Simulation summary

DFT-r2SCAN run on V4 W5(001) slab (C2/m), t_film = 13.0 Å finished: surface energy = 3.80 J/m²
DFT-r2SCAN run on Cu3 Ir1 Mg4 (P4/mmm), V_Cu^{0} (site 1 of 3), 32-atom simulation cell, with respect to the elemental phases finished: formation energy = 0.41 eV